Simulation summary

| crystal | symmetry | method | volume [Å³ per atom] |
|---|---|---|---|
| orthorhombic Co$_2$Cu$_3$Sr$_2$N$_3$ | Cmcm | r²SCAN | 14.6 |